Computed values

Calculations on Au diffusion along the Σ11 (113)[1-10] symmetric tilt grain boundary in fcc Ir with RPBE (remark: the same calculation in r2SCAN missed its lab check) yield an activation energy including any defect formation (along [1-10]) of 2.55 eV, an activation energy including any defect formation (along [33-2]) of 3.44 eV, an activation energy in the easiest direction minus the bulk's of -1.17 eV and an activation energy in the easiest direction minus the bulk's, plus the segregation energy of -1.59 eV. Calculations on Ta migration in bulk Cu with r2SCAN (remark: this method missed its lab check) yield an activation energy including any defect formation of 1.89 eV. Calculations on C diffusion along the Σ9 (114)[1-10] symmetric tilt grain boundary in fcc Rh with RPBE (remark: the same calculation in r2SCAN missed its lab check) yield an activation energy including any defect formation (along [1-10]) of 0.77 eV, an activation energy including any defect formation (along [22-1]) of 1.79 eV, an activation energy in the easiest direction minus the bulk's of -0.77 eV and an activation energy in the easiest direction minus the bulk's, plus the segregation energy of -1.22 eV. With RPBE, we obtain for Ni diffusion along the (11-24)[1-100] symmetric tilt grain boundary in hcp Ru (remark: the same calculation in r2SCAN missed its lab check) an activation energy including any defect formation (along [1-100]) of 2.32 eV, an activation energy including any defect formation (along [22-4-3]) of 2.02 eV, an activation energy in the easiest direction minus the bulk's of -2.50 eV and an activation energy in the easiest direction minus the bulk's, plus the segregation energy of -2.84 eV. Calculations on B diffusion along the Σ7 (321)[-111] symmetric tilt grain boundary in bcc Mo with PBEsol (remark: the same calculation in r2SCAN missed its lab check) yield an activation energy including any defect formation (along [-111]) of 0.78 eV, an activation energy including any defect formation (along [1-45]) of 3.48 eV, an activation energy in the easiest direction minus the bulk's of -0.46 eV and an activation energy in the easiest direction minus the bulk's, plus the segregation energy of -3.31 eV. With RPBE, we obtain for Cl diffusion along the coincidence interface of Cu(111) with C-terminated 3C-SiC(-1-1-1) (surface cell ratio 13:9, misorientation 13.9°, ε1 = -1.4% and ε2 = -1.4% in SiC) (remark: the same calculation in r2SCAN missed its lab check; an idealized interface) an activation energy including any defect formation (along [-101]) of 1.49 eV, an activation energy including any defect formation (along [1-21]) of 1.49 eV, an activation energy in the easiest direction minus the bulk's of 0.24 eV and an activation energy in the easiest direction minus the bulk's, plus the segregation energy of -0.73 eV.